First-principles data

## InMe3 adsorbed on bare Si0.5Ge0.5(100), with buckled dimers (p(2×2)), coverage 0.82 per nm², reacted: split into InCH3 (on Ge and Si), CH3 (on Ge) and CH3 (on Si), 2 In-C bonds opened
r2SCAN+rVV10 results
remark: this method missed its lab check; one random arrangement of the alloy
reactive chemisorption energy, gas-phase reference (negative = exothermic): -4.24 eV

## anatase cell of 8 TiO2 units with 2 of its titanium atoms replaced by germanium, one SQS supercell relaxed to zero stress, C2/m symmetry
DFT (PBEsol) results
remark: not checked against measurements
calculated band gap: 2.14 eV

## an O vacancy holding one H in amorphous Sn-Zn oxide (Sn:Zn = 1:2), charge -1, with H bonded to Zn at 1.64 Å, Zn at 1.69 Å, and 2.37 Å from the nearest O
DFT (r2SCAN) results
remark: a learned potential made the glass; this method's wavenumbers just missed their lab check
highest harmonic vibrational frequency of H: 1502 1/cm
Bader net charge on hydrogen: -0.44 e

## extra Mo atom in organosilicate glass (SiCOH) with one methyl group to three Si, for q = 0, averaged over cells with only the lowest-energy site of each counted
DFT (r2SCAN) results
remark: the glass is a bond-switching model
Bader partial charge of molybdenum: 0.99 e
N↑ − N↓: 4 Bohr magnetons